With DFT (r2SCAN), we obtain for the (151) facet of TiAl9 (space group Cmmm) a surface energy σ of 1.04 J m-2.
With r²SCAN+rVV10, we obtain for the (101) facet of AuAlTe2 (space group I-42d) (remark: may be polar) a surface energy σ of 0.43 J m-2.